Computed values

Task: estimate the MACE-MPA-0 (machine-learned potential) result for RbKNaReO4 (I-4).
Answer: incompressibility 35 GPa